DFT-LDA run on nickel selenide in P4/nmm, no. 129, atomically thin sheet, 4 layers finished: vacuum work function = 4.80 eV
DFT-LDA run on CoNiSi4 in Pmmn, (100) surface, 5.7 Å film finished: vacuum work function = 5.09 eV
GGA-PBE run on (0 0 1) RuNiGeSi surface in P21, no. 4, 9.4 Å film finished: vacuum work function = 4.52 eV
PBE+D3(BJ) run on CuSnO2 in P4mm, no. 99, atomically thin sheet, 2 layers (remark: doubtful: the k-mesh, or the interpolation on it, may be too coarse) finished: vacuum work function = 5.09 eV